Computed values

[HSE06] intermetallic SrCaAgMg (space group P-1), superlattice with a 2 + 2 repeat: enthalpy of formation = -0.14 eV atom⁻¹